r²SCAN+rVV10 gives single W atom on freestanding monolayer 1H-MoSe2 with one Mo and three adjacent Se atoms removed from the upper face (at the transition state for crossing the sheet) an energy required to deform the sheet of 1.41 eV.

r²SCAN+rVV10 gives Ni adatom on a free-standing 1T-SnS2 monolayer containing a single top-layer S vacancy (at the transition state for crossing the sheet) an energy required to deform the sheet of 0.35 eV.